DFT results

| Compound | Space group | Theory | Formation enthalpy [eV/atom] |
|---|---|---|---|
| Sr4OCl6 | P63mc | r2SCAN+rVV10 | -3.00 |